We ran AM05 on monoclinic SrMgO₄ [C2, No. 5] and found that its mean electron mass is 1.45 m_e.
When C4H5N3Te [P-1] is calculated with HSE06+D3(BJ) (remark: doubtful), the mean electron mass is 1.85 m_e.
When BaAgAlF6 [P312] is calculated with DFT-PBEsol, the mean electron mass is 0.59 m_e.
We ran DFT-HSE06 on rhombohedral ZnSnO₃ [R32, No. 155] and found that its mean electron mass is 0.23 m_e.
When orthorhombic PbZn₃SSe₃ [Pmm2, No. 25] is calculated with DFT-r2SCAN, the mean electron mass is 0.28 m_e.
When C6H9N3S2 [P21] (-1.2% biaxial strain in the (001) plane) is calculated with DFT (LDA), the mean electron mass is 2.69 m_e.
When rhombohedral Ge₃H₁₂AlN [R3m, No. 160] is calculated with DFT (LDA) (remark: doubtful), the mean electron mass is 0.77 m_e.
We ran MS0 on orthorhombic PbSnS₂ [Amm2, No. 38] (ε_biax = +1% in the (001) plane, all other strains zero) and found that its mean electron mass is 0.22 m_e.
When BeP2 [P21/c] (at 5 GPa) is calculated with GAM (remark: doubtful), the mean electron mass is 0.45 m_e.
When rhombohedral CdSnBr₆ [R-3, No. 148] is calculated with mBEEF, the mean electron mass is 0.41 m_e.
When monoclinic SbAs₃Se₆ [P2₁/m, No. 11] is calculated with r²SCAN+D3(BJ), the mean electron mass is 0.24 m_e.
When Nb2Co2SiGe [P-4m2] (+2.4% uniaxial strain along [001]) is calculated with MS-PBEl (remark: doubtful), the mean electron mass is 0.22 m_e.
When orthorhombic LiLa₂O₃H [Immm, No. 71] (sheared by +3% between the [100] and [010] axes) is calculated with MS-PBEl, the mean electron mass is 0.65 m_e.
We ran rVV10 on monoclinic C₁₀Br₈N₂ [P2₁/c, No. 14] (pressure: 2 GPa) and found that its mean electron mass is 1.58 m_e.
We ran AM05 on monoclinic HfZrMo₄O₁₆ [C2, No. 5] and found that its mean electron mass is 1.56 m_e.
When tetragonal Lu₂GeTe [I-42d, No. 122] is calculated with r²SCAN+D3(BJ), the mean electron mass is 0.85 m_e.
We ran DFT-PBEsol on Ca2BiGaS5 [Cmc21] (at 6 GPa) and found that its mean electron mass is 0.29 m_e.
We ran DFT (LDA) on monoclinic POF [P2₁, No. 4] (ε_[001] = +2.4%, uniaxial) and found that its mean electron mass is 1.32 m_e.
We ran DFT-PBEsol on tetragonal Cs₂CuBrCl₆ [I4/mmm, No. 139] (sheared by +1.5% between the [001] and [100] axes) and found that its mean electron mass is 0.25 m_e.
We ran DFT-r2SCAN on monoclinic Sr₂CaZr₃O₉ [Pm, No. 6] and found that its mean electron mass is 0.76 m_e.
When CaOF [C2/m] (+1.2% biaxial strain in the (001) plane) is calculated with PBEsol+D3(BJ)-ATM, the mean electron mass is 1.32 m_e.
When monoclinic W₄Se₅Te₃ [Cm, No. 8] (ε_[010] = +1.2%, uniaxial) is calculated with rev-vdW-DF2 (remark: doubtful), the mean electron mass is 0.49 m_e.
We ran DFT-PBEsol on trigonal AcCuTeO₆ [P312, No. 149] and found that its mean electron mass is 1.21 m_e.
When tetragonal BaCdAsF [P4/nmm, No. 129] (ε_[001] = -0.75%, uniaxial) is calculated with DFT-PBEsol, the mean electron mass is 0.24 m_e.